4H SiC(11-20)/orthorhombic Si2N2O(100) stack, coincidence cell 2 by r2SCAN+rVV10 → shortest distance across 1.62 Å
P2/c LuTaO4(010) on Fd-3m Si(111) by r2SCAN+rVV10 → shortest distance across 1.71 Å
P4/nmm WO3(001) on Cmc21 Bi2SiO5(100) by r2SCAN+rVV10 → shortest distance across 2.06 Å, interface dipole 0.204 eV
hexagonal La(0001)/cubic CdF2(111) stack by r2SCAN+rVV10 → shortest distance across 2.36 Å, interface dipole -1.50 eV
cubic Fe(100)/anti-K2NiF4-type Ca4Bi2O(001) stack by r2SCAN+rVV10 → shortest distance across 2.73 Å, interface dipole 0.824 eV
hexagonal Ti2InN(10-10)/cubic BP(110) stack by r2SCAN+rVV10 → shortest distance across 2.38 Å, interface dipole -1.17 eV
antifluorite Ir2P(111)/hexagonal AlN(10-10) stack, coincidence cell 2 by r2SCAN+rVV10 → shortest distance across 2.15 Å, interface dipole 0.525 eV
P4/mmm CoPt(001) on Pmc21 AlGaN2(100) [wurtzite (11-20)] by r2SCAN+rVV10 → shortest distance across 2.10 Å, interface dipole 0.0296 eV
tetragonal Zr3Te(110)/cubic BAs(110) stack by r2SCAN+rVV10 → shortest distance across 2.29 Å, interface dipole -1.16 eV
P6/mmm LaCu2(10-11) on Fm-3m MgO(100), fit 2 by r2SCAN+rVV10 → shortest distance across 2.28 Å, interface dipole 1.07 eV
hexagonal Mg(10-10)/cubic GaSb(110) stack by r2SCAN+rVV10 → shortest distance across 2.64 Å, interface dipole -0.744 eV
face-centered cubic Al(100)/cubic KBr(100) stack by r2SCAN+rVV10 → shortest distance across 3.16 Å, interface dipole 0.720 eV